Simulation summary

PBEsol gives Zr4PdZn (P4/mmm, no. 123) a softest optical mode frequency at q = 0 (negative if unstable) of 87.26 1/cm, a phonon-limited basal-plane resistivity at 300 K of 30.89 uOhm cm, a 300 K lattice-scattering resistivity along c of 57.17 uOhm cm, a λ of 0.490 and an electron mean free path λ (300 K) of 4.279 nm.
HSE06 gives Ge2Sn4SiC (Amm2, no. 38) (+0.8% uniaxial strain along [100]) a softest optical mode frequency at q = 0 (negative if unstable) of 47.59 1/cm.